First-principles data

A substitutional Ru impurity (RuC) in cubic carbon (Fd-3m, #227) (charge -1, spin 1/2, about C3v symmetry, nucleus: Ru with 12 C at 1.81 to 2.58 Å, part of the defect and with the most spin) was studied in r2SCAN on HSE06 geometries (remark: not checked against measurements), where its ¹⁰¹Ru NQCC (eQV_zz/h) equals -288 MHz. Within PBEsol on HSE06 geometries, a Ru dopant on an Al site (RuAl) in aluminium nitride (charge +2, spin 1/2, about Cs symmetry, nucleus: Ru with 4 N at 1.86 to 1.96 Å, part of the defect and with the most spin) (remark: not checked against measurements) is found to have a ¹⁰¹Ru NQCC (eQV_zz/h) of 162 MHz. Within HSE06, the Ru interstitial (Ru_i) in corundum (aluminum(III) oxide) (charge +3, spin 1/2, about C1 symmetry, nucleus: Ru with 6 O at 1.93 to 2.07 Å and 1 Al at 2.26 Å, part of the defect and with the most spin) (remark: not checked against measurements) is found to have a ¹⁰¹Ru NQCC (eQV_zz/h) of -188 MHz and a nuclear quadrupole coupling asymmetry η of 0.86.